Calculated properties

GW (G0W0@LDA) run on Mg2Si2P3Sb (space group C2), on the lattice of Mg2Si2P3As finished: calculated smallest direct gap = 1.387 eV
PBEsol+D3(BJ) run on CaCd3 (space group Pm-3m), on the lattice of CaIn3 finished: density of states within about 0.2 eV of the Fermi level = 0.570 states/eV per atom, mean Fermi velocity = 8.022 10⁵ m/s
EAM (force field) run on PdNi2Al (space group P4/mmm), at 2.5 GPa finished: lowest optical phonon at the zone centre (negative if imaginary) = 133.8 cm⁻¹
PBEsol+D3(BJ) run on Cu2HgGeS2Te2 (space group Fmm2) finished: energy of formation = -0.2 eV per atom
MACE-MPA-0 (machine-learned potential) run on K2BaTa2O7 (space group I4/mmm), at 16 GPa (remark: without LO-TO splitting) finished: top optical phonon = 874 cm⁻¹
RPA@r2SCAN run on MgTaRh2 (space group I4/mmm) finished: energy of formation = -0.6 eV per atom
rSCAN run on Li3AsSe3S (space group Cm) finished: calculated band gap = 1.8 eV
MACE-MPA-0 (machine-learned potential) run on NbZrGe2As2 (space group P4mm), on the lattice of HfZrGe2As2 (remark: without LO-TO splitting) finished: top optical phonon = 227 cm⁻¹